r2SCAN meta-GGA run on Ti2V5W5 in P3m1, trigonal, Mn substituting for vanadium (next to 2 Ti, 3 V and 9 W), 1/15 substitution finished: a-axis length = 4.363 Å, lattice constant c = 10.74 Å, mean distance between the dopant and its 14 nearest neighbours = 2.837 Å, relative change in volume per atom = -0.599 %
vdW-DF run on Mg2ScZn (110) surface in P4mm, tetragonal, t_film = 17.8 Å (remark: doubtful: it includes the strain energy of another functional's geometry) finished: surface energy σ = 1.0 J/m^2